Q: What does HISS give for oxygen-vacancy–chlorine complex near the interface of an amorphous HfO2 film on amorphous InGa3Zn2O8 (within non-crystalline HfO2, 0.2 Å from interface no. 1) (remark: one site in one model; shallow levels aren't counted)?
A: The stable charge across the gap of amorphous InGa3Zn2O8 is 1 e.

Task: estimate the r2SCAN meta-GGA result for missing O atom with 2 H atoms added, near the boundary of amorphous Al2O3 on amorphous InGa3Zn2O8 (within non-crystalline InGa3Zn2O8, 0.8 Å from interface no. 2) (remark: one site in one model; shallow levels aren't counted; the passivant doesn't stay bonded at the defect).
Answer: stable charge across the gap of amorphous InGa3Zn2O8 4 e